| Compound | Space group | Case | measured | Theory | Theoretical bandgap energy [eV] |
|---|---|---|---|---|---|
| monoclinic HgPbBaO₂Br₂ | Cm | - | - | hybrid DFT (HSE06) | 3.9 |
| NiAs-type cobalt monoantimonide | - | (112̄0) surface plane, 5.7 Å film | - | hybrid DFT (HSE06) | 0.0 |
| orthorhombic ordered La₂S₀.₅Se₂.₅ | Immm | (100) surface plane, 8.6 Å film | - | DFT (r2SCAN) | 1.9 |
| monoclinic ordered PbS₀.₂Te₀.₈ | C2/m | (100) surface plane, 12.9 Å film | - | hybrid DFT (HSE06) | 1.4 |
| orthorhombic Zn₅Rh₂La | Immm | (010) surface plane, 11.2 Å film | - | hybrid DFT (HSE06) | 0.0 |
| cubic AlIrTaLi | F4̄3m | (110) surface plane, 6.5 Å film | - | hybrid DFT (HSE06) | 0.0 |
| rhombohedral CrTiC | R3m | (112̄0) surface plane, 10.3 Å film | - | DFT (LDA) | 0.0 |
| BaCrO4 | Pnma | (100) surface, 9.0 Å film | bulk BaCrO4 (Pnma): band gap = 2.63 eV | HSEsol | 4.0 |